Simulation summary

[r²SCAN] Re diffusing through the bulk of bcc W (remark: this method missed its lab check): activation energy for migration of the Re–vacancy pair on W sites = 1.97 eV